{"formula": "β-Si3N4(0001) with 6.0 Cl and 6.0 NH per nm²", "case": "reaction Cl* + SiMe3(NMe2) → NMe2* + SiMe3Cl (SiMe3(NMe2) = (dimethylamino)trimethylsilane), 1.50 nm² cell", "xc": "ωB97M-V//r²SCAN+rVV10", "remark": "r2SCAN+rVV10 missed its lab check on barriers; the saddle covers only part of the step", "energy barrier with respect to the adsorbed state [eV]": 3.74, "saddle-point energy relative to the isolated reactants [eV]": 3.28}
{"formula": "the reaction Co(CO)(NO)* → Co(CO)* + NO* on Al/Co-terminated CoAl(110)", "xc": "r²SCAN+rVV10//rev-vdW-DF2", "remark": "this method puts whole depositions too far uphill; the energy of spin polarization is rev-vdW-DF2's; the slab's lower magnetic state isn't used", "reaction energy relative to isolated adsorbed species, without coadsorbate interactions [eV]": 0.57}
{"formula": "CHOH adsorbed on Si-terminated IrSi(011) (axes b < a < c)", "xc": "RPBE//rev-vdW-DF2", "remark": "the same calculation in rev-vdW-DF2 missed its lab check", "formation energy referenced to gas-phase CH4, H2O and H2 [eV]": 2.00}
{"formula": "TiCl4 on fluorinated wurtzite ZnO(10-10) with 11.9 F/nm²", "case": "coverage 0.75 per nm², reacted: split into TiCl3 (on F, O and Zn) and Cl (on Zn), 1 Ti-Cl bond opened", "xc": "r²SCAN+rVV10", "remark": "not checked against measurements; the surface is metastable, as it has a lower form; other products may be lower", "energy of reactive adsorption from the gas phase, negative for exothermic adsorption [eV]": -2.28}
{"formula": "Ar–Zr pair (neutral atoms, isolated)", "case": "head-on approach along the lowest potential curve found, at the stated c.m. energy", "xc": "scalar-relativistic r²SCAN", "remark": "not checked against measurements; r2SCAN's free Zr atom has a configuration that isn't the lowest in CCSD(T)", "distance of closest approach r0 at E = 1 eV [angstrom]": 2.271, "distance of closest approach r0 at E = 3 eV [angstrom]": 2.009, "distance of closest approach r0 at E = 10 eV [angstrom]": 1.692, "distance of closest approach r0 at E = 30 eV [angstrom]": 1.390, "distance of closest approach r0 at E = 100 eV [angstrom]": 1.071}
{"formula": "MnCl2 surface with (10-14) orientation", "case": "reaction Mn* + 2 Cl* + PMe3(g) → Mn vacancy + MnCl2(PMe3)(g) at a top Mn atom (originally bonded to 5 Cl), A = 1.58 nm² per surface cell", "xc": "HSE06-D3(BJ)//r²SCAN+rVV10", "remark": "not checked against measurements", "overall reaction energy per atom removed [eV]": 1.84}
{"formula": "the gas-phase dissociation SiH3CH2SiH2Me → CH3SiH2CH2SiH2 + H", "case": "parent molecule: 1,3-disilabutane", "xc": "r²SCAN-D4//ωB97X-D3(BJ)", "remark": "not checked against measurements", "energy required to break the bond at T = 0 K [eV]": 3.69}
{"formula": "gas-phase ligand-exchange reaction TiI4 + Al(CH3)3 → Ti(CH3)I3 + Al(CH3)2I", "xc": "PBE0-D3(BJ)//ωB97X-D3(BJ)", "remark": "not checked against measurements", "ΔH_rxn at 298 K [kJ/mol]": -4.5}
{"formula": "interstitial O in a stack with an a-Al2O3 dielectric and Ru(0001) top and bottom electrodes", "case": "distance to the outermost electrode plane 1.4 Å, interface 2, sheet density 10.5×10¹³ cm⁻²", "xc": "DFT-r2SCAN", "remark": "one site in one model; not checked against measurements", "formation energy at the Fermi energy of the electrode, using the O2 molecule as the chemical potential reference [eV]": -3.15}
{"formula": "the reaction TiCl4* → TiCl3* + Cl* on Si-terminated C54-TiSi2(111)", "xc": "RPBE//rev-vdW-DF2", "remark": "the reactant is unbound in this method, so this means little; the top lies below the separated reactants or products", "activation energy (Ea) relative to the adsorbed reactant state [eV]": -0.05}
{"formula": "Cu", "sg": "Fm-3m", "case": "O-O pair (interstitial O), 108-site supercell, 4.30 Å apart, sharing no host neighbours, each O beside 6 Cu", "xc": "DFT-r2SCAN", "change in total relaxation volume on association of the two defects [Å^3]": -0.6, "maximum host-atom displacement [angstrom]": 0.20, "Bader charge on O [e]": -1.14, "shortest O-Cu interatomic distance [angstrom]": 1.95}
{"formula": "MgO", "sg": "Fm-3m", "case": "S on O's site, in its lowest form at each charge", "xc": "DFT-r2SCAN", "remark": "not checked against measurements", "relaxation volume at charge +1, Fermi level at the top of the valence band [Å^3]": 16.6, "trace of the relaxation volume tensor for q = +1, EF at the CBM [Å^3]": 26.4}
{"formula": "Si", "case": "nitrogen–tin defect pair (N(Si)–Sn(Si)), charge 0, spin 1/2, about C3v symmetry, nucleus: Si with 4 Si at 2.34 to 2.36 Å, 3.94 Å from the atom with the most spin, mean of 3 alike", "xc": "r²SCAN on HSE06 geometries", "net spin within the atom's Voronoi cell [electrons]": 0.024}
{"formula": "Ru(C6H6)(chd) adsorbed on Ru(0001) precovered with 5.0 O per nm²", "case": "1.59 nm² cell, chd: 1,3-cyclohexadiene", "xc": "RPBE//rev-vdW-DF2", "remark": "the same calculation in rev-vdW-DF2 missed its lab check on clean surfaces", "adsorption energy (negative values indicate binding) [eV]": 0.46, "shift in adsorption energy vs. the clean surface (positive if weaker) [eV]": 0.27}
{"formula": "amorphous InGaZnO4 of low density (5.53 g/cm³)", "case": "Ga atom (with a share of the trapped electrons; neighbours O at 1.89, 1.90 and 1.93 Å; nearest metal Zn at 2.42 Å; 3.73 Å from the defect) at interstitial H (charge -1; as a hydroxyl; nearest metals Zn at 2.4 Å, Zn at 2.6 Å, In at 2.8 Å, Zn at 3.2 Å and In at 3.3 Å)", "xc": "HSE06 on r²SCAN geometries", "remark": "such values missed their lab check; a learned potential made the glass; metals trap two of the electrons, and in HSE06 such forms are almost never as stable as charge +1", "C_Q(⁷¹Ga) [MHz]": -24.0, "asymmetry parameter of the nuclear quadrupole interaction": 0.20}
{"formula": "the aqueous conversion of [La(OH)2(H2O)5]⁺ (distorted pentagonal bipyramidal, singlet) to [La(OH)2(H2O)4]⁺ (octahedral, singlet)", "case": "balanced by liquid water", "xc": "r²SCAN-D4/SMD//B3LYP-D4 with no outer waters", "remark": "not checked against measurements", "standard free energy change ΔG° at 25 °C [kJ/mol]": -0.9}
{"formula": "Nb(110) with 4.9 Cl per nm² on its terrace", "case": "etch step *NbCl2 + *Cl → NbCl3(g) (the Nb is an adatom, and takes Cl from the terrace), 1.23 nm² cell", "xc": "transition-state theory on r²SCAN+rVV10", "remark": "not checked against measurements; the products lie above the transition state; the saddle may be that of another motion", "log10 of the first-order rate constant k (s⁻¹) for crossing the barrier at 25 °C": 3.2, "log10 of the first-order rate constant k (s⁻¹) for crossing the barrier at 250 °C": 7.3, "log10 of the first-order rate constant k (s⁻¹) for crossing the barrier at 600 °C": 9.5}
{"formula": "polar orthorhombic (Pca21) HfO2 with Er on 12.5% of the cation sites and compensating vacancies on 3.12% of the O sites", "case": "stress-free, one quasi-random Hf28Er4O62 cell, uniform polarization reversal through the tetragonal structure", "xc": "r²SCAN+rVV10", "remark": "not checked against measurements", "polarization reversal barrier [meV per formula unit]": 39.7, "E_reversed − E_initial (dopants fixed in place) [meV per formula unit]": 34.8, "spontaneous polarization Ps (half the switched charge along c) [μC cm⁻²]": 38.0}
{"formula": "free-standing (001) slab of polar orthorhombic (Pca21) HfO2 with 6 cation layers", "case": "polar c axis, 1 H2O adsorbed on each surface per 26 Å² cell, surfaces labeled by the as-cut polarization", "xc": "LDA on r²SCAN+rVV10 geometries", "remark": "not checked against measurements; the film left that phase as it relaxed, and what it became depends on the search", "surface excess energy per unit area relative to the parent crystal and gaseous H2O at 0 K, averaged over both sides [J m⁻²]": 0.581, "total energy referenced to the bulk monoclinic (P21/c) crystal and isolated H2O molecules at T = 0 K [meV per cation]": 206.9}
{"formula": "osmium oxide OsO2", "sg": "P42/mnm", "case": "after r2SCAN structural relaxation", "xc": "LAK", "G/A (ballistic) across (001) [×10¹⁵ S/m²]": 0.366, "G/A (ballistic) across (100) [×10¹⁵ S/m²]": 0.436, "G/A (ballistic) across (110) [×10¹⁵ S/m²]": 0.446, "G/A (ballistic) across (101) [×10¹⁵ S/m²]": 0.404, "G/A (ballistic) across (111) [×10¹⁵ S/m²]": 0.412}
{"formula": "lanthanum rhodium silicide LaRhSi3", "sg": "I4mm", "case": "after r2SCAN structural relaxation", "xc": "r²SCAN + Boltzmann transport with a constant mean free path", "remark": "this method missed its lab check; the bands' parts of the mean Hall coefficient nearly cancel, so unequal scattering could change even its sign", "1/(e·abs(mean RH)) at 295 K [×10²² cm⁻³]": 5.99, "ratio of Hall mobility to mean free path (in nm) at 295 K [cm²/(V s)]": 0.608}
{"formula": "gaseous GaMe2(SiCl3)⁺", "case": "doublet, cation of: dimethyl(trichlorosilyl)gallium", "xc": "ωB97X-D3(BJ)", "Ga–C interatomic distance (central atom to ligand) [angstrom]": 1.927, "distance between the gallium and silicon atoms [angstrom]": 2.693, "C-Ga-C bond angle [°]": 158, "θ(C–Ga–Si) [°]": 101}
{"formula": "a Si dangling bond (backed by three C) near the interface of SiO2 on 4H-SiC(11-20)", "case": "0.8 Å into the 4H-SiC from interface 2, total charge 0, reaction: Si• + H2 → Si-H + H", "xc": "DFT-HSE06", "remark": "one path at one site in one model; the H2 is bound to the site; this method missed its lab check", "energy of the initial state with respect to the neutral dangling bond plus free H2 [eV]": 1.17, "saddle-point energy relative to the neutral dangling bond and H2 at infinite separation [eV]": 1.27, "formation energy of the final state from the neutral dangling bond and gas-phase H2 [eV]": 1.21, "ΔE(∞), reactants and products each at infinite separation [eV]": 0.87}
{"formula": "reaction TiI* + H* → Ti* + HI* on Si-terminated TiSi(210) (axes b < c < a)", "xc": "harmonic transition-state theory on optB88-vdW//rev-vdW-DF2", "remark": "the same calculation in rev-vdW-DF2 missed its lab check on barriers; probably too high; no saddle, and the path may rise further", "base-10 logarithm of the per-site forward rate constant in s⁻¹ at 200 °C and unit coverages": -10.6, "base-10 logarithm of the per-site forward rate constant in s⁻¹ at 300 °C and unit coverages": -6.2, "base-10 logarithm of the per-site forward rate constant in s⁻¹ at 400 °C and unit coverages": -3.1, "log10 of the site-normalized backward rate constant in s⁻¹ at unit coverages, 300 °C": 12.4}
{"formula": "β-Ga2O3", "sg": "C2/m", "case": "interstitial Pt, with the pure elements as reservoirs", "xc": "r²SCAN with HSE06 band edges", "remark": "a lower state may be missing; not checked against measurements", "E_form (EF at midgap) [eV]": 4.23, "preferred defect charge q with the electron chemical potential at mid-gap [e]": 2}
{"formula": "α-cristobalite SiO2(101) slab with 4.9 single Si–OH groups per square nanometer of surface", "case": "reaction O-H* + SiH3(NSi2H6) → O-SiH2(NSi2H6)* + H2 (first ligand exchange), lateral cell size 1.63 nm²", "xc": "HSE06-D3(BJ)//r²SCAN+rVV10 with a CCSD(T) cluster correction", "remark": "not checked against measurements; includes a rearrangement after desorption", "gaseous product desorption energy [eV]": -0.14}
{"formula": "WCl6/hydroxylated α-Al2O3(0001), bridging OH density 15.3 nm⁻²", "case": "molecularly adsorbed at 0.73 per nm²", "xc": "RPBE-D3//r²SCAN+rVV10", "remark": "not checked against measurements; the gap nearly closes, so it's sensitive to the cell and method", "E_ads (negative for stable adsorption) [eV]": -0.63}
{"formula": "elementary step MoO2(CH3)I* + * → MoO2I* + CH3* on Mo(321)", "xc": "RPBE//rev-vdW-DF2", "remark": "only an estimate, as no saddle converged", "activation energy (Ea) relative to the adsorbed reactant state [eV]": 0.60}
{"formula": "reactant complex of the gas-phase reaction Hf(CH3O)(MeCp)2(CH3) + C6H5OH → Hf(OC6H5)(MeCp)2(CH3) + CH3OH", "case": "singlet; second reactant: a molecular model of a phenolic hydroxyl; surface modeled: an oxidised carbon mask, or a resist", "xc": "ωB97X-D3(BJ)", "H-O bond distance (bond that forms during the reaction) [angstrom]": 1.78, "MBO(H–O) for the bond formed during the reaction": 0.08}
{"formula": "gas-phase dissociative electron attachment e⁻ + nPrOH → C2H5⁻ + CH2OH", "case": "parent molecule: 1-propanol", "xc": "PBE0-D3(BJ)//ωB97X-D3(BJ)", "remark": "not checked against measurements", "thermodynamic threshold (T = 0 K) [eV]": 3.86}
{"formula": "a-GaZnO (Ga:Zn = 1:1)", "case": "O atom (bonded to 1 Ga and 2 Zn at 1.85 to 2.04 Å), pristine, quenched model 2", "xc": "LAK on r²SCAN geometries", "remark": "such values missed their lab check; a learned potential made the glass", "¹⁷O quadrupole coupling C_Q (eQV_zz/h) [MHz]": 4.06}
{"formula": "an isolated pair of neutral P and Xe atoms", "case": "lowest electronic state found, head-on collision, by centre-of-mass energy", "xc": "scalar-relativistic CCSD(T)", "remark": "not checked against measurements", "distance of closest approach r0 at E = 1 eV [angstrom]": 2.730, "distance of closest approach r0 at E = 3 eV [angstrom]": 2.135, "distance of closest approach r0 at E = 10 eV [angstrom]": 1.755, "distance of closest approach r0 at E = 30 eV [angstrom]": 1.460, "distance of closest approach r0 at E = 100 eV [angstrom]": 1.130, "distance of closest approach r0 at E = 300 eV [angstrom]": 0.832}